Computed values

| Crystal | Symmetry | Theory | ρλ along the worst axis [×10⁻¹⁶ Ω m²] |
|---|---|---|---|
| Sn2AuNi | P-3m1 | DFT-r2SCAN | 15.7 |
| Bi3HfLa | Pbcm | r²SCAN+rVV10 | 211 |